Simulation summary

r2SCAN on HSE06 geometries gives a vacancy–B defect pair (V_C–B_C) in 3C-SiC (3C polytype, charge 0, spin 1/2, about Cs symmetry, nucleus: C with 4 Si at 1.86 to 1.89 Å, 3.72 Å from the atom with the most spin, mean of 2 alike) (remark: in a test radical the isotropic part was over 25% off the all-electron value) a ¹³C Fermi contact term a of 18.1 MHz and a b(¹³C) (where A∥ = a + 2b) of 2.84 MHz.